Within HSE, Ge₂TeSe₆ in C2/m, monoclinic is found to have a density of states within about 0.4 eV of the Fermi energy of 0.098 states/eV per atom.
Within r²SCAN, ordered Hf₀.₅Ti₁.₅AlC in P3m1, trigonal is found to have a density of states within about 0.4 eV of the Fermi energy of 0.352 states/eV per atom.
Within r2SCAN+rVV10, Ru_Ge (next to 3 Co and 6 Ti) in TiCoGe in P31m, trigonal (substitution level 1/9) is found to have a density of states within about 0.4 eV of the Fermi energy of 0.546 states/eV per atom, a DOS spin polarization near EF of 3.96 %, a M_tot per cell of 10 Bohr magnetons and a highest spin magnetic moment among all atomic sites of 1.580 Bohr magnetons.
Neutral V_Ca (next to 3 Al and 4 Si) in Ca₄Al₃Si in Pmm2, orthorhombic (32-site supercell) was studied in GGA-PBEsol, where its density of states within about 0.4 eV of the Fermi energy equals 0.626 states/eV per atom.